First-principles data

rhombohedral NiAl4(10-11) in #166, 9.8 Å slab | LDA | workfunction 4.1 eV
RuIr in Pmmn, (001) surface, 19.0 Å film | PBE | workfunction 4.8 eV
Cd2As3I in C2/c, (001) surface, 15.6 Å film | revPBE | workfunction 4.7 eV
Mn2P2Se5S, nanosheet | PBEsol (remark: not the ground state) | workfunction 4.8 eV
ε-FeSi(001), 8.8 Å slab | r2SCAN (remark: doubtful) | workfunction 4.6 eV
RuB2-type OsB2(100), 4.3 Å slab | PBEsol | workfunction 5.1 eV
AuInSn in R-3m, (10-11) surface, 8.0 Å film | PBE | workfunction 4.0 eV
SrAg4As2 in R-3m, (10-11) surface, 3.9 Å film | PBE | workfunction 3.3 eV
HfZrSe2Te2 in P2/m, sheet, 2 layers | LDA | workfunction 5.2 eV
Pt2AgCu3 in Amm2, (010) surface, 3.7 Å film | PBEsol | workfunction 4.8 eV
CoFe, (11-20) slab, around 9 Å in thickness | r2SCAN+rVV10 (remark: doubtful: a missing or small moment may come from starting with too little spin, or none) | workfunction 4.5 eV
orthorhombic CSi2(110) in #74, 3.8 Å slab | PBEsol | workfunction 4.8 eV
monoclinic Ti4MoN5(100) in #12, 12.9 Å slab | PBEsol | workfunction 4.1 eV
NbN, (10-10) slab, thickness ~8 Å, Mo replacing the outermost Nb atoms | PBE | workfunction 3.8 eV
NdLaTe6, neutral Nd vacancy in a sheet, 32-atom cell | PBEsol (remark: doubtful) | workfunction 5.2 eV
D019 Ti3Sn(0001), 7.0 Å slab | PBE | workfunction 4.2 eV